{"compound": "zinc-blende GaSb", "space_group": "F-43m", "system": "Er on Ga's site", "method": "r²SCAN+rVV10", "d_NN(Er–Sb) at q = 0 [Å]": 2.92, "erbium displacement from the lattice site in the 0 charge state [Å]": 2.29}